formula & space group & system & functional & remark & result \\
\hline
amorphous Ga-Zn-O with Ga:Zn = 5:1 & - & Ga atom (bonded to 5 O at 1.89 to 1.97 Å) (the lower in coupling of 2 such), quenched, defect-free, sample ID 1 & r2SCAN & such values missed their lab check; a learned potential made the glass & ⁷¹Ga quadrupolar coupling constant C_Q 11.3 MHz; EFG asymmetry parameter η 0.79 \\
amorphous In-Ga-Zn oxide (In:Ga:Zn = 5:1:6) & - & In atom (neighbours O at 2.12, 2.14, 2.17, 2.27, 2.33 and 2.41 Å; nearest metal Zn at 3.02 Å), defect-free, quenched sample 4 & HSE06 ΔSCF on r2SCAN geometries & not checked against measurements; a learned potential made the glass & In 3d binding energy relative to the average for indium in the defect-free film 0.04 eV \\
gas-phase dissociation Nb(O)Me → NbO + CH3 & - & - & B2GP-PLYP-D3(BJ)//ωB97X-D3(BJ) & not checked against measurements & bond cleavage energy at 0 K 2.56 eV \\
solution-phase reaction SiF$_{2}$(NH$_{2}$)$_{2}$ + H$_{3}$PO$_{4}$ → NH$_{3}$ + SiF$_{2}$(NH$_{2}$)(OP(O)(OH)$_{2}$) with water as the solvent & - & pure water as a continuum only, non-dissociated solutes at 1 mol/L & DLPNO-CCSD(T)/CBS//B3LYP-D4 plus ωB97M-V/SMD solvation & checked against only a few measurements & Gibbs free energy change for the reaction at 25 °C -27.3 kJ mol⁻¹ \\
Mo & Im-3m & interstitial N, 108-site supercell & r2SCAN & - & QTAIM atomic charge q(N) -1.51 e; minimum N-Mo distance 1.94 angstrom; CN(N) 6; relaxation volume 8.0 Å^3; minimum elastic dipole eigenvalue P$_{min}$ 6.7 eV; intermediate eigenvalue of the elastic dipole tensor 6.7 eV \\
amorphous InGaZnO$_{4}$ generated with a cooling rate of 270 K/ps & - & O atom (bonded to 2 In and 2 Zn at 2.07 to 2.19 Å), quenched, defect-free, sample ID 2 & HSE06 on r2SCAN geometries & such values missed their lab check; a learned potential made the glass & ¹⁷O C_Q 3.35 MHz \\
hydroxylated monoclinic ZrO2(-111), with 4.5 bridging OH per nm² & - & reaction O-HfCl3* + H2O → O-HfCl2(OH)* + HCl (co-reactant's ligand exchange; following O-H* + HfCl4 → O-HfCl3* + HCl; the grafted Hf is bonded to two O and one OH of the surface), 1.33 nm² cell & r2SCAN+rVV10 & - & bond distance of the new Hf-O bond in the product state 1.93 angstrom \\
GaP & F-43m & in tension along [110], other stresses relaxed & RPBE & - & tensile stress (true) at 30% extension 14.2 GPa; tensile stress (true) at 32.5% extension 14.0 GPa \\
the gas-phase dissociation BiI2⁺ → BiI + I⁺ & - & - & ωB97M-V//ωB97X-D3(BJ) & not checked against measurements & D(0 K) 4.10 eV \\
carborundum & No. 186 & substitutional P on the C site at the (6,2) double Shockley stacking fault on the (0001) plane, 4H, Zhdanov indices toward the Si-face, defect charge +1, vs. its bulk cubic site on the low-energy side of the polar SF & r2SCAN (VASP) & not checked against measurements; uncertain by about 0.01 eV from the potential step across the fault & site energy ΔE in a cubic stacking environment, 0.9 Å from the centre of the planar defect towards the cation-terminated face 0.171 eV; relative energy of the site in a cubic-stacked layer 1.6 Å from the fault centre towards the anion-terminated face 0.105 eV; site energy ΔE in a cubic stacking environment, 3.5 Å from the centre of the planar defect towards the cation-terminated face 0.235 eV; relative energy of the site in a cubic-stacked layer 4.1 Å from the fault centre towards the anion-terminated face 0.011 eV; site energy at 13.5 Å from the fault center toward the cation face (hexagonal stacking) 0.271 eV \\
O vacancy near the amorphous HfO$_{2}$/amorphous Al$_{2}$O$_{3}$ interface & - & distance to interface 2 = 0.5 Å, in a-HfO$_{2}$, nearest neighbors 1 × Al, 3 × Hf & TASK & one site in one model; not converged with the cell's size; a lower structure may be missing; the same calculation in HSE06 missed its lab check & +2/0 CTL referenced to the VBM of amorphous HfO$_{2}$ 3.58 eV \\
orthorhombic Hf0.5Zr0.5O2(100) on amorphous SiO2 & - & O atom (bonded to 2 Hf at 2.11 to 2.27 Å and 2 Zr at 2.15 to 2.22 Å; 2.5 Å from the defect's centre; 5.0 Å into the orthorhombic Hf0.5Zr0.5O2 from the interface) at an O vacancy (charge 0; 5.7 Å into the orthorhombic Hf0.5Zr0.5O2 from the interface) in a stack & r2SCAN ΔSCF on HSE06 geometries & atoms' shifts narrowly missed their lab check; one small model of the interface; the alloy is an ordered stand-in & O 1s core-level shift relative to the same atom in the defect-free structure 0.05 eV \\